First-principles data

aqueous [Sb(C2H4NO2)(OH)5]⁻ (octahedral, singlet, ligand bound by 1 amine N; ligand, in any protonation state: glycinate) was studied in ωB97M-V/SMD//B3LYP-D4 with no outer waters, where its IAO charge on Sb equals 2.36 e, its total IAO charge on the glycinate ligand equals -0.61 e, its mean partial charge per coordinated hydroxide in the intrinsic atomic orbital basis equals -0.55 e and its most positive H atomic charge (IAO) equals 0.399 e.